formula & space group & functional & lowest zone-center optical phonon frequency (negative if imaginary) [cm^-1] \\
\hline
C28H20N2O2S2 & P21/c & PET-MAD-S 1.6+D3(BJ) (machine-learned potential) & 29.23 \\
Nb2FeSr3O9 & P-3m1, #164 & PBEsol & -52.83 \\